crystal	symmetry	method	electron DOS mass mde [m0]	effective density of states in the conduction band at room temperature [cm^-3]	energy separation between the two lowest conduction bands [eV]	hole mass [m0]	hole density-of-states effective mass [m0]	Nv at room temperature [cm^-3]
rhombohedral TlSc(BO₃)₂	#148	r²SCAN	1.0	2.6e+19	2.47	1.5	3.6	1.7e+20